Simulation summary

cubic NaO₃Cl, substitutional Li on the Na site (LiNa), 1 in 8
functional: r2SCAN meta-GGA
lattice parameter a: 6.490 Å
average of the 6 shortest interatomic distances from the doping site: 2.271 Å
relative change in volume per atom: -2.232 %

PtZn₃, slab cut parallel to the (100) plane, about 8 Å thick
functional: HSE06 hybrid DFT
calculated electronic band gap: 0.00 eV